Calculated properties

[PBEsol] KYF4 (R-3m, #166): heat of formation = -3.73 eV atom⁻¹
[PET-OMat-S (machine-learned potential)] Sb4AlGaN3P3 (P3m1, #156): heat of formation = 0.18 eV atom⁻¹
[r2SCAN] Ba3Ca (P63/mmc): heat of formation = 0.04 eV atom⁻¹
[PET-OMat-S (machine-learned potential)] InGa2Al3N6 (Cm, #8): heat of formation = -0.85 eV atom⁻¹
[r2SCAN] VTiC2 (P4/mmm, #123): heat of formation = -0.79 eV atom⁻¹
[MACE-MPA-0 (machine-learned potential)] Mg2CdZn3O6 (Cm, #8): heat of formation = -1.89 eV atom⁻¹
[PBEsol] Sr3ZnPtO6 (R-3c, #167) (remark: doubtful: it includes the strain energy of another functional's geometry): heat of formation = -2.08 eV atom⁻¹
[PBEsol] MgCd2HgSe4 (Cm): heat of formation = -0.63 eV atom⁻¹
[r²SCAN+D3(BJ)] Ti2ZrS6 (P-3m1, #164): heat of formation = -1.64 eV atom⁻¹
[PBE] Y2LuScO6 (P3m1, #156): heat of formation = -3.51 eV atom⁻¹
[PET-OMat-S (machine-learned potential)] YScInN3 (P3m1, #156): heat of formation = -1.13 eV atom⁻¹
[PBEsol] Ca2PbSnO6 (I4/m): heat of formation = -2.01 eV atom⁻¹
[PBE] PrVB2 (Pnma, #62): heat of formation = -0.04 eV atom⁻¹
[LDA] CaNiH3 (Pm-3m): heat of formation = -0.67 eV atom⁻¹
[SevenNet-l3i5 (machine-learned potential)] Ag2MnN2 (P-3m1, #164): heat of formation = 0.30 eV atom⁻¹
[revPBE] Ca2N (R-3m, #166) (remark: doubtful: it includes the strain energy of another functional's geometry): heat of formation = -0.62 eV atom⁻¹
[r2SCAN] Hf5SiN8 (I-4) (remark: doubtful: it includes the strain energy of another functional's geometry): heat of formation = -1.66 eV atom⁻¹
[PBEsol] RbTiSSe (Pmm2) (remark: doubtful: it includes the strain energy of another functional's geometry): heat of formation = -1.01 eV atom⁻¹
[BLYP] MgGeN2 (R3m, #160) (remark: doubtful: it includes the strain energy of another functional's geometry): heat of formation = -0.38 eV atom⁻¹
[PET-OMat-S (machine-learned potential)] NbAsI (Cm, #8): heat of formation = -0.22 eV atom⁻¹
[LDA] NbSiC2 (P3m1, #156) (remark: doubtful: it includes the strain energy of another functional's geometry): heat of formation = 0.05 eV atom⁻¹
[r²SCAN+rVV10] cubic PbTiO3 (Pm-3m): heat of formation = -2.59 eV atom⁻¹; vs experiment: PbTiO3 (distorted CaTiO3 type, P4mm): formation enthalpy -286.5 kcal/mol, or -2.485 eV/atom (298 K)
[PBE] SrAu4CTe (R3m, #160): heat of formation = 0.26 eV atom⁻¹
[PBE+U] KV4O9 (Pmn21, #31): heat of formation = -2.43 eV atom⁻¹